First-principles data

crystal; symmetry; system; theory; magnetization M [μB per atom]
AgNiNbO4; P4322; -; PBE+U; 0.3
SnCo3PtS2; R-3m; -; RPBE; 0.4
manganese sulfate; Cmcm; +1.5% biaxial strain in the (100) plane; PBE+U; 0.8
NiMoSi; F-43m; on the lattice of TaNiSi; GGA-PBE; 0.6
PdNi; R-3m; -; GGA-PBE; 0.5
Cr3Ta3C4; P-3m1; at 5 GPa; LAK; 0.6
manganese silicon nitride; Pna21; +3% shear strain between [100] and [001]; GGA-PBE; 0.0
Sr3NiNb2O9; P-3m1; -; PBE+U; 0.1
RuK2Cl3Br3; R3m; -; GGA-PBEsol; 0.2
Zr2FeCuO6; R3; -; GGA-PBE; 0.5
FeCdMg2O4; P4/mmm; at 10 GPa; revTPSS; 0.4
Li3SbNi2O6; C2/m; C2/m order with 67% unlike pairs; LDA+U; 0.3